DFT results

DFT (r2SCAN) gives the (10-17) surface of RbScS2 (space group R-3m) a γ_surf of 0.4 J m-2. DFT (PBEsol) gives InNTi2 MAX phase a compression modulus of 151 GPa. DFT (r2SCAN) predicts that Cu3Au3Ta2Te8 (space group R3m) has a total magnetic moment per atom of 0.0 μB/atom. r²SCAN+U gives monoclinic aluminum molybdenum oxide (AlMoO3) (space group P2_1/m, #11) a G of 62 GPa and a Young's modulus (Y) of 160 GPa. HSE06, on the structure from r²SCAN+U gives rhombohedral lanthanum iron fluoride (LaFeF6) (space group R-3, #148) a high-frequency relative permittivity of 2.75. Boltzmann equation in r²SCAN gives orthorhombic Ge3MnO8 (space group Cmmm, #65) (temperature: 300) (remark: without scattering by spins) an average κL at 300 K (BTE, r2SCAN) of 40.13 W m⁻¹ K⁻¹, a lattice thermal conductivity along the least conductive direction at 300 K (r2SCAN) of 32.3 W m⁻¹ K⁻¹ and a lattice thermal conductivity anisotropy ratio κ_max/κ_min at 300 K (BTE, r2SCAN) of 1.61. DFT (r2SCAN) gives rhombohedral BBe16C7 (space group R-3m, #166) an E_f of -0.2 eV/atom. DFT (r2SCAN) gives monoclinic bismuth scandium selenide (BiSc6Se5) (space group C2/m, #12) a compression modulus of 82 GPa.